Computed values

Crystal & Symmetry & System & Functional & Result \\
\hline
monoclinic Ag6ZnAl5 & C2/m, monoclinic & - & r2SCAN & imaginary dielectric function ε2 (interband only) at 3 eV 10; imaginary dielectric function ε2 (interband only) at 5 eV 3.6 \\
triclinic YPSe3S & P-1, triclinic & - & r²SCAN+rVV10 & n(Y 4d) per atom summed over filled states 1.7; n(P 3p) per atom summed over filled states 2.9; n(Se 4p) per atom summed over filled states 4.4; occupied Se 4p band centre relative to the VBM -2.21 eV; n(S 3p) per atom summed over filled states 4.5; occupied S 3p band centre relative to the VBM -2.92 eV \\
hexagonal K6CdO4 & P63mc, hexagonal & - & r2SCAN & ab-plane effective electron mass 0.44 mₑ; conduction-band effective mass along c 0.47 mₑ \\
tetragonal Fe4Rh & I4/m, tetragonal & - & r2SCAN & ρλ along the worst axis 12.3 ×10⁻¹⁶ Ω m²; current spin polarization 56 % \\
YbUO4 & R-3m & - & HSE06 & calculated band-gap energy 1.95 eV \\
Ta5Ru6Ga & Immm & 99Ru Mössbauer spectrum & r2SCAN & average Mössbauer isomer shift (IS) referenced to ruthenium metal -0.13 mm/s \\
monoclinic Sr2AgIn & P21/m, monoclinic & - & r2SCAN & elastic constant C44 15.7 GPa; elastic constant C55 8.8 GPa; elastic constant C66 11.6 GPa; elastic constant C15 1.9 GPa; elastic constant C25 -3.0 GPa; elastic constant C35 -2.5 GPa \\
tetragonal Ir2SnSi2 & I4/mmm, tetragonal & - & r2SCAN & Fermi-level DOS including spin-orbit effects 0.33 per eV per atom \\
tetragonal Sr2Pt4Ge3Si & P-4m2, tetragonal & - & r2SCAN & density of electronic states at εF 0.41 per eV per atom \\
tetragonal Cs2Cu2CrS4 & P42/mcm, tetragonal & - & HSE06 & calculated band-gap energy 1.34 eV \\
tetragonal Zr2Pd2GaBi & I-42d, tetragonal & - & r2SCAN & Ga quadrupolar coupling constant CQ (absolute value) 4.87 MHz; maximum gallium nuclear quadrupole resonance (NQR) frequency 2.44 MHz; principal EFG component Vzz at the Bi site 4.73 ×10²¹ V/m²; Bi quadrupolar asymmetry parameter ηQ 0.00; Bi quadrupolar coupling constant CQ (absolute value) 48.3 MHz; maximum bismuth nuclear quadrupole resonance (NQR) frequency 8.05 MHz \\
HfAu4 & I4/m & - & r2SCAN & E_form -0.42 eV/atom \\